LiTaMoO6 (Cm) was studied in r2SCAN meta-GGA, where its magnetization M equals 0.00 Bohr magnetons per atom.
InCrO3 (R-3) was studied in r2SCAN+U (remark: the magnetic order is undecided), where its magnetization M equals 0.60 Bohr magnetons per atom.
Within DFT (PBE), AgI$_3$ (R$\bar{3}$m) is found to have a magnetization M of 0.00 Bohr magnetons per atom.
MnS2 (R-3m) was studied in r2SCAN+rVV10 (remark: the magnetic order is undecided), where its magnetization M equals 1.00 Bohr magnetons per atom.
CaZrF6 (Ia-3) was studied in r2SCAN0, where its magnetization M equals 0.00 Bohr magnetons per atom.
Within r2SCAN meta-GGA, Mn$_5$Bi$_2$O$_{12}$ (R$\bar{3}$) (remark: the magnetic order is undecided) is found to have a magnetization M of 0.37 Bohr magnetons per atom.
Within r2SCAN+rVV10, RuFeSb (F$\bar{4}$3m) is found to have a magnetization M of 1.00 Bohr magnetons per atom.
Within r2SCAN meta-GGA, AuRh$_2$Zr$_6$ (I4/mcm) is found to have a magnetization M of 0.00 Bohr magnetons per atom.